| compound | symmetry | theory | result |
|---|---|---|---|
| monoclinic Al4 Ga1 In1 N6 | Cm | MACE-MPA-0 (machine-learned potential) | G_Hill 98.76 GPa; Hill Young's modulus EH 249.1 GPa; maximum phonon frequency at Γ (simulation cell) 772.8 cm-1; alloy formation enthalpy from the Cm parent compounds InGa5N6 and InAl5N6 -5.058 meV per atom; Poisson's ratio from the Hill-averaged bulk and shear moduli 0.261; calculated Vickers hardness (empirical relation) 14.91 GPa |
| orthorhombic B4 Fe7 Ni1 | Amm2 | SevenNet-l3i5 (machine-learned potential) | G_Hill 106.5 GPa; Hill Young's modulus EH 275.4 GPa; maximum phonon frequency at Γ (simulation cell) 516.6 cm-1; alloy formation enthalpy from the I4/mcm parent compounds Ni2B and Fe2B 30.5 meV per atom |
| CaPbF4 | P21/m | PET-MAD-S 1.6 (machine-learned potential) | G_Hill 22.23 GPa; Hill Young's modulus EH 58.47 GPa; Poisson's ratio from the Hill-averaged bulk and shear moduli 0.315; longitudinal wave speed cL in a polycrystal 3.630 km/s; transverse sound velocity vt of the polycrystalline aggregate 1.887 km/s; Debye temperature derived from elastic moduli 258.8 K |
| Ti3VO8 | Cm | SevenNet-0 (machine-learned potential) | G_Hill 49.89 GPa; Hill Young's modulus EH 135.9 GPa; Poisson's ratio from the Hill-averaged bulk and shear moduli 0.362; longitudinal wave speed cL in a polycrystal 7.946 km/s; transverse sound velocity vt of the polycrystalline aggregate 3.691 km/s; Debye temperature derived from elastic moduli 537.7 K |
| orthorhombic Ag2 Cu1 Sn1 | Pmn2_1 | MACE-MPA-0 (machine-learned potential) | G_Hill 17.67 GPa; Hill Young's modulus EH 49.12 GPa; Poisson's ratio from the Hill-averaged bulk and shear moduli 0.390; longitudinal wave speed cL in a polycrystal 3.244 km/s; transverse sound velocity vt of the polycrystalline aggregate 1.379 km/s; Debye temperature derived from elastic moduli 177.8 K |
| Cu6In3ScGa2O12 | P-31m | MACE-MPA-0 (machine-learned potential) | G_Hill 43.17 GPa; Hill Young's modulus EH 116.6 GPa; maximum phonon frequency at Γ (simulation cell) 671.1 cm-1; alloy formation enthalpy from the P-3m1 parent compounds Cu2InGaO4 and Cu2InScO4 8.342 meV per atom; Poisson's ratio from the Hill-averaged bulk and shear moduli 0.350; longitudinal wave speed cL in a polycrystal 5.690 km/s |
| BaSeS | Cc | PET-MAD-S 1.6 (machine-learned potential) | G_Hill 12.33 GPa; Hill Young's modulus EH 32.97 GPa; maximum phonon frequency at Γ (simulation cell) 363.2 cm-1; alloy formation enthalpy from the C2/c parent compounds BaS2 and BaSe2 21.33 meV per atom; Poisson's ratio from the Hill-averaged bulk and shear moduli 0.337; longitudinal wave speed cL in a polycrystal 3.401 km/s |
| monoclinic As1 Co2 Sb1 Se2 | P2_1 | PET-OMat-S (machine-learned potential) | G_Hill 72.79 GPa; Hill Young's modulus EH 180.9 GPa; Poisson's ratio from the Hill-averaged bulk and shear moduli 0.243; longitudinal wave speed cL in a polycrystal 5.306 km/s; transverse sound velocity vt of the polycrystalline aggregate 3.092 km/s; Debye temperature derived from elastic moduli 395.8 K |